Simulation summary

formula, space group, functional, result
cubic AuPd7, Fm-3m, DFT-r2SCAN, "real part of the dielectric constant at a wavelength of 633 nm -15; optical dielectric constant (imaginary part, 633 nm) 18"
monoclinic InRb3S3, C2/m, r2SCAN+rVV10, 44 component of the elastic stiffness tensor in Voigt notation 10.9 GPa; 55 component of the elastic stiffness tensor in Voigt notation 13.9 GPa; 66 component of the elastic stiffness tensor in Voigt notation 4.6 GPa; 15 component of the elastic stiffness tensor in Voigt notation -3.9 GPa; 25 component of the elastic stiffness tensor in Voigt notation 0.8 GPa; 35 component of the elastic stiffness tensor in Voigt notation 3.5 GPa